We ran SevenNet-l3i5+D3(BJ) (machine-learned potential) on the (100) surface of Mg4ZnO5 (C2/m) (17.2 Å film) and found that its surface energy σ is 3.26 J/m2.

When NaLiTaNbO6 (R3) is calculated with SevenNet-0 (machine-learned potential), the isotropic shear modulus μ (Hill approximation) is 49.98 GPa, the isotropic Young's modulus in the Voigt–Reuss–Hill (VRH) scheme is 128.0 GPa, the c11 is 167.9 GPa, the c12 is 50.62 GPa, the c13 is 62.40 GPa and the c33 is 191.8 GPa.